bixbyite yttrium sesquioxide, N_O-Hf_Y complex, charge +1, spin 1/2, on the Y site with 6 O at a mean 2.28 Å, about C1 symmetry, nucleus: Y with 5 O at 2.24 to 2.33 Å and 1 N at 2.40 Å, 2.4 Å from the atom with the most spin by HSE06 (remark: the isotropic part lacks core polarization) -> isotropic ⁸⁹Y hyperfine coupling a 5.72 MHz, axial ⁸⁹Y hyperfine coupling b (A∥ = a + 2b) -0.33 MHz